Q: What does MACE-MPA-0 (machine-learned potential) give for Cs4BeSb2 (R-3m, No. 166)?
A: The energy of formation is -0.3 eV/atom.

Task: estimate the HISS+SOC result for Be3ZnSeTe3 (Pm, No. 6) (remark: without LO-TO splitting).
Answer: top optical phonon 534 cm-1

Task: estimate the HSE06 result for Ba2CuAgCd2S5 (Cm) (+1.5% biaxial strain in the (001) plane).
Answer: longest distance from Cu to its first shell of neighbours 2.340 Å and strain normal to the (001) plane -1.661 %

Q: What does HSE06 give for Ni3PdAg (C2/c, No. 15)?
A: The volume is 14 Å³/atom.

Task: estimate the r2SCAN result for KBaSeBr (P4/mmm).
Answer: density 3.841 g/cm³, mean distance to the nearest neighbour 3.290 Å, lattice constant a 4.653 Å, lattice constant c 6.696 Å and mean distance from the Br site to its 6 nearest neighbours 3.309 Å

Q: What does r2SCAN give for BeZn4SeTe4 (Imm2, No. 44)?
A: The static permittivity is 10.

Experimentally, unstrained AgCl (face centered cubic, Fm-3m) has a density of 5.56 g/cm³. Experimentally, unstrained AgCl (sodium chloride structure, Fm-3m) has a = 5.54 Å (298 K).
Q: What does r2SCAN give for chlorargyrite (silver chloride) (-1.6% uniaxial strain along [111])?
A: The lattice constant a is 5.542 Å, the density is 5.594 g/cm³, the mean distance to the nearest neighbour is 2.771 Å, the shortest distance from Cl to its first shell of neighbours is 2.771 Å, the longest distance from Cl to its first shell of neighbours is 2.771 Å and the mean transverse strain is 0.715 %.

Q: What does PBEsol give for cubic perovskite BaNbO3 (Pm-3m, No. 221) (at 15 GPa)?
A: The Poisson's ratio (Hill average) is 0.303, the longitudinal speed of sound in a polycrystal is 7.463 km/s, the transverse speed of sound in a polycrystal is 3.967 km/s and the elastic Debye temperature is 566.1 K.

Task: estimate the r2SCAN result for ordered In0.4Al0.6As0.4Sb0.6 (Imm2, No. 44).
Answer: mean electron mass 0.09 m_e

Q: What does vdW-DF3-opt1 give for YScCu2Ga2 (P-3m1)?
A: The density of states within about 0.2 eV of the Fermi level is 0.490 states/eV per atom.

Q: What does N12 give for Ag2Ga2SSe3 (C2) (remark: without LO-TO splitting)?
A: The top optical phonon is 332 cm-1.

Task: estimate the r2SCAN result for ordered LaCo2Sb1.5As0.5 (Amm2, No. 38).
Answer: volume 20 Å³/atom